Computed values

We ran DFT-r2SCAN on Rb3BiCd2O6 (space group C2/m) and found that its calculated lowest direct bandgap including spin-orbit interaction is 1.74 eV.

We ran r2SCAN+rVV10 on C20H14BN (space group P21) and found that its V/N is 9.2 A^3/atom.

We ran DFT-r2SCAN on Rb5PuO6 (space group C2/m) and found that its Pu–O nearest-neighbor distance is 2.02 Å and its Rb–O nearest-neighbor distance is 2.77 Å.

We ran r2SCAN+rVV10 on BiCuP2Se6 (space group P-31c) and found that its basal-plane hole effective mass is 1.6 m_e and its c-axis hole mass m_h,c is 1.7 m_e.

We ran DFT-r2SCAN on Sc6Si2PSe3 (space group C2/m) and found that its absorption cross section per unit volume of a small sphere in water from 400 to 700 nm is 17 μm²/μm³ and its absorption cross section per unit volume of a small sphere in water from 700 to 1350 nm is 5.8 μm²/μm³.

When Y4GeTeS2 (space group P2/m) is calculated with DFT-r2SCAN, the stiffness coefficient c11 is 140 GPa, the stiffness coefficient c12 is 42.1 GPa, the stiffness coefficient c13 is 51.9 GPa, the stiffness coefficient c22 is 141 GPa, the stiffness coefficient c23 is 52.9 GPa and the stiffness coefficient c33 is 126 GPa.

We ran r2SCAN+rVV10 on Cs2Hg3Se4 (space group Ibam) and found that its stiffness coefficient c44 is 14.0 GPa, its stiffness coefficient c55 is 8.6 GPa and its stiffness coefficient c66 is 15.5 GPa.

We ran DFT-HSE06 on InTi4Se8 (space group F-43m) and found that its calculated band gap E_g is 1.01 eV.